DD-PBE0 on HSE06 geometries gives a calcium–zirconium defect pair (Ca_Y–Zr_Y) in C-type Y2O3 (charge -1, spin 1/2, on the Y site with 6 O at a mean 2.28 Å and the Y site with 6 O at a mean 2.28 Å, about C1 symmetry, nucleus: Y with 6 O at 2.24 to 2.37 Å, 3.81 Å from the atom with the most spin) a ∫(ρ↑ − ρ↓) dV over the atom's Voronoi cell of 0.112 electrons.

r²SCAN on HSE06 geometries predicts that a sulfur–silicon defect pair (S_N–Si_Al) in AlN (charge +1, spin 1/2, about Cs symmetry, nucleus: Si with 3 N at 1.77 to 1.78 Å and 1 S at 2.30 Å, part of the defect and with the most spin) has a ∫(ρ↑ − ρ↓) dV over the atom's Voronoi cell of 0.382 electrons.

PBEsol on HSE06 geometries predicts that rhenium incorporated on the silicon sublattice (Re_Si) in 4H-SiC (4H polytype, charge 0, spin 1/2, on the hexagonal site of Si, about Cs symmetry, nucleus: Si with 4 C at 1.88 to 1.89 Å, 3.14 Å from the atom with the most spin, mean of 2 alike) (remark: a mean over unlike nuclei or directions) has a ∫(ρ↑ − ρ↓) dV over the atom's Voronoi cell of 0.008 electrons.

HSE06 gives a carbon–germanium defect pair (C_Si–Ge_Si) in β-Si3N4 (charge -1, spin 1/2, about C1 symmetry, nucleus: Si with 4 N at 1.72 to 1.74 Å, 2.49 Å from the atom with the most spin) a ∫(ρ↑ − ρ↓) dV over the atom's Voronoi cell of 0.034 electrons, a s-orbital spin population in the atom's PAW sphere of 0.006 electrons, a l = 1 component of the spin population in the atom's PAW sphere of 0.009 electrons and a N_d↑ − N_d↓ in the atom's PAW sphere of 0.008 electrons.